Simulation summary

HISS gives a neutral La-site vacancy in lanthanum nickel phosphide (La2Ni3P4) [P-4m2] (36-atom supercell) a density of states within about 0.4 eV of the Fermi level of 0.316 states/eV per atom. r2SCAN-L predicts that Sc4Ag2InAl intermetallic [R-3m] has a density of states within about 0.4 eV of the Fermi level of 0.805 states/eV per atom. HSE06 predicts that P substituting for S in KHS [Cmcm] (on 1 of 8 sublattice sites) has a substitution energy of 2.69 eV. EAM (force field) gives the (101) surface of Ag2Cu [P4/nmm] (8.2 Å film) a surface energy of 1.19 J/m². PBEsol+SOC gives NaErCl4 [P2/c] a largest spin moment on one atom of 2.674 μB and a largest orbital moment on one atom, in size of 3.136 μB. optB88-vdW predicts that P substituting for S (site 7 of 10) in tantalum niobium molybdenum sulfide (Ta3NbMoS10) [Cm] (on 1 of 30 sublattice sites) (remark: doubtful: the average over energy may be far from the value at the Fermi level itself, and can even change the other way) has a density of states within about 0.4 eV of the Fermi level of 0.548 states/eV per atom. r2SCAN gives Mg2Si3O8 [C2/m] a volume of 9.0 Å³ per atom. r2SCAN gives a (001) film of Ni3Bi2Te2 (about 12 Å thick (on the ordered crystal's own axes), with As for the outermost Bi) a work function of 4.83 eV. r2SCAN+SOC predicts that the (110) surface of TaCo intermetallic [Cmcm] (4.2 Å thick) has a density of states within about 0.2 eV of the Fermi level of 0.951 states/eV per atom. r2SCAN predicts that the (010) surface of ZnGaNO [Pmc2_1] (11.2 Å thick) has an electron affinity of 4.49 eV. WC predicts that Zr substituting for Mo in beta-Mn-type Mo3Al2C (on 1 of 12 sublattice sites) has a density of states within about 0.4 eV of the Fermi level of 0.602 states/eV per atom. AM05 gives calcium zinc indium nitride (Ca3ZnIn4N4) [I4mm] (remark: doubtful: it includes the strain energy of another functional's geometry) an energy of mixing from CaInN and ZnInN in the P4/nmm structure of 54.95 meV/atom. r2SCAN+SOC gives SrMgAu5 intermetallic [I-4m2] a density of states within about 0.2 eV of the Fermi level of 0.338 states/eV per atom. r2SCAN predicts that Rh substituting for In (site 1 of 2) in c-In2O3 (on 1 of 16 sublattice sites) has a lattice constant a of 10.12 Å, a mean distance from the doped site to its 6 nearest neighbours of 2.073 Å and a change in volume per atom of -1.186 %. LDA predicts that Se substituting for Te in Pb7S6Te [R-3m] (1 in 4) has a substitution energy of -0.39 eV. HSE06 predicts that Mg substituting for Al (site 2 of 2) in GaAl6BN8 [P-4m2] (on 1 of 12 sublattice sites) has a calculated widest gap near the Fermi level of 4.279 eV and a calculated gap between filled and empty levels of 0.000 eV.